{"compound": "TiTaCo₂Al₄", "space_group": "P4mm, tetragonal", "method": "PBEsol+DMFT", "largest lasting moment of a d shell in the paramagnet [μB]": 0.212, "largest instantaneous moment of a d shell [μB]": 1.639}